First-principles data

compound; symmetry; case; method; remark; result
antiperovskite Sr3GeO; Pnma, orthorhombic; F-for-O substitution (FO), in the growth that favours it most; r2SCAN+rVV10 with HSE06 band edges; -; defect formation enthalpy with the Fermi energy at midgap 0.45 eV
molybdenite (molybdenum disulphide); P63/mmc, hexagonal; Pd-for-Mo substitution (PdMo); hybrid DFT (HSE06); -; "transition level ε(0/-) measured from the VBM 0.62 eV; transition level ε(0/-) measured down from the CBM 0.84 eV"
(001) triclinic Fe2 O14 P4 Sr1 surface; P-1, triclinic; outermost layer half a plane of SrFe, subsurface O, from the bulk band edges; hybrid DFT (HSE06); -; VBM depth below vacuum 7.3 eV
KNH2; P21/m; (001) surface, ending in 2 H over N, from the bulk band edges; r2SCAN+rVV10; -; electron affinity χ 1.3 eV
Ba2ZnBi2; Ibam; Al on Zn's site, in the growth that favours it most; r2SCAN+rVV10 with HSE06 band edges; -; "ΔEf(q = +1) with the Fermi energy at the VBM 0.01 eV; ΔEf(q = 0) with the Fermi energy at the VBM 0.54 eV"
Ba3InSe4Br; I4/mcm; Se vacancy; r2SCAN+rVV10 with HSE06 band edges; -; "zero-phonon line energy E_ZPL for capture of an electron by the defect with charge +2 1.83 eV; reorganisation energy λ for electron capture by a centre of charge +2 1.51 eV"
BaSc2Si3O10; P21/m; K on Ba's site; r2SCAN with HSE06 band edges; further charges may be stable; "transition level ε(0/-) measured from the VBM 1.41 eV; transition level ε(0/-) measured down from the CBM 5.42 eV"
bixbyite scandia; -; S diffusing interstitially, charge state -2; hybrid DFT (HSE06); In r2SCAN a form with the displaced host atom further from the guest, or the host further rearranged, lies up to 1.1 eV below the lowest compact form; migration barrier for 3D percolation 1.71 eV
monoclinic Sb1 Se3 Y1; P21/m, monoclinic; antisite Se on the Sb sublattice (SeSb); hybrid DFT (HSE06); further charges may be stable; "transition level ε(+/-) measured from the VBM 0.38 eV; transition level ε(+/-) measured down from the CBM 0.95 eV; transition level ε(-/3-) measured from the VBM 0.56 eV; transition level ε(-/3-) measured down from the CBM 0.78 eV"
cubic Be3 Te4 Zn1; P-43m, cubic; N-for-Te substitution (NTe); r2SCAN with HSE06 band edges; -; "transition level ε(0/-) measured from the VBM 0.12 eV; transition level ε(0/-) measured down from the CBM 2.59 eV"
tetragonal zinc antimonite (ZnSb2O4); P42/mbc, tetragonal; F-for-O substitution (FO), site 8h at 0.14 0.4 0, in the growth that favours it most; r2SCAN with HSE06 band edges; -; "ΔEf(q = +1) with the Fermi energy at the VBM -1.98 eV; ΔEf(q = 0) with the Fermi energy at the VBM 1.16 eV; ΔEf(q = -1) with the Fermi energy at the VBM 4.49 eV"
rhombohedral C1 Cl2 Pa2; R-3m, rhombohedral; -; r2SCAN+rVV10; -; formation energy from the elements -1.5 eV atom⁻¹